Computed values

[ωB97M(2)//PBE0-D3(BJ)] the gas-phase reaction Mg(dmap)2 → Mg(dmap) + dmap, dmap: 1-dimethylamino-2-propoxo (remark: not checked against measurements): BDE_298 = 487.0 kJ mol⁻¹
[r2SCAN-D4//PBE0-D3(BJ)] gas-phase reaction GeCl2(OiPr)2 → GeCl2(OiPr) + OiPr (remark: not checked against measurements): BDE_298 = 339.2 kJ mol⁻¹
[ωB97M(2)//PBE0-D3(BJ)] gas-phase reaction Mo(CO)5(PH3) → Mo(CO)4(PH3) + CO (remark: this method missed its lab check): BDE_298 = 167.9 kJ mol⁻¹
[CCSD(T)//PBE0-D3(BJ)] gas-phase reaction As(NEt2)3 → As(NEt2)2 + NEt2 (remark: not checked against measurements): BDE_298 = 237.5 kJ mol⁻¹
[r2SCAN-D4//PBE0-D3(BJ)] gas-phase reaction SnH2Br2 → SnH2Br + Br: BDE_298 = 319.4 kJ mol⁻¹
[r2SCAN-D4//PBE0-D3(BJ)] gas-phase reaction GeMe3(SiCl3) → GeMe3 + SiCl3: BDE_298 = 300.7 kJ mol⁻¹
[ωB97M(2)//PBE0-D3(BJ)] gas-phase reaction Sb(iPr)3 → Sb(iPr)2 + iPr: BDE_298 = 227.4 kJ mol⁻¹
[r2SCAN-D4//PBE0-D3(BJ)] gas-phase reaction Pb(NMe2) → Pb + NMe2 (remark: not checked against measurements; spin-orbit coupling is treated only roughly): BDE_298 = 132.4 kJ mol⁻¹
[CCSD(T)//PBE0-D3(BJ)] the gas-phase reaction Li(triaz) → Li + triaz, triaz: 1,3-diisopropyltriazenido (remark: not checked against measurements; the program warned about an electronic state): BDE_298 = 399.1 kJ mol⁻¹
[CCSD(T)//PBE0-D3(BJ)] the gas-phase reaction ZnH(hmds) → ZnH + hmds, hmds: bis(trimethylsilyl)amido (remark: not checked against measurements): BDE_298 = 424.0 kJ mol⁻¹
[ωB97M(2)//PBE0-D3(BJ)] gas-phase reaction HfBr(OMe)3 → HfBr(OMe)2 + OMe (remark: not checked against measurements): BDE_298 = 496.2 kJ mol⁻¹
[PBE0-D3(BJ)] the gas-phase reaction Hf(NMe2)3(OiPr) → Hf(NMe2)3 + OiPr (remark: not checked against measurements): BDE_298 = 491.2 kJ mol⁻¹, ΔS_rxn at 298 K and 1 bar = 173 J/(mol K)
[ωB97M-V//PBE0-D3(BJ)] the gas-phase reaction B(OH) → B + OH (remark: not checked against measurements): BDE_298 = 666.2 kJ mol⁻¹, Gibbs free energy of reaction at 298 K and 1 bar = 631 kJ mol⁻¹, Gibbs free energy of reaction at 500 K and 1 bar = 607 kJ mol⁻¹, Gibbs free energy of reaction at 700 K and 1 bar = 582 kJ mol⁻¹
[ωB97M(2)//PBE0-D3(BJ)] gas-phase reaction GeF3 → GeF2 + F: BDE_298 = 274.8 kJ mol⁻¹
[CCSD(T)//PBE0-D3(BJ)] gas-phase reaction SeCl(NHtBu) → SeCl + NHtBu (remark: not checked against measurements): BDE_298 = 250.6 kJ mol⁻¹
[ωB97M(2)//PBE0-D3(BJ)] gas-phase reaction Mo(C4H6)(CO)4 → Mo(C4H6)(CO)3 + CO, C4H6: butadiene (remark: this method missed its lab check): BDE_298 = 135.4 kJ mol⁻¹